{"compound": "InGaZnO4 in a low-density amorphous state at 5.24 g/cm³", "system": "O atom (bonded to 1 In and 2 Ga; 2.89 Å from the defect) at an O vacancy holding two H (charge 0; as two H on metals; the missing O was bonded to 1 In, 1 Ga and 1 Zn; nearest metals Ga at 1.7 Å, Zn at 1.8 Å, In at 2.7 Å, Zn at 2.8 Å and In at 3.5 Å)", "method": "LAK on r²SCAN geometries", "remark": "such values missed their lab check; a learned potential made the glass", "¹⁷O quadrupole coupling constant (C_Q) [MHz]": 4.81}